Simulation summary

HgHfF6 (space group R-3)
functional: DFT-HSE06
remark: without LO-TO splitting
highest zone-center phonon frequency: 644 cm-1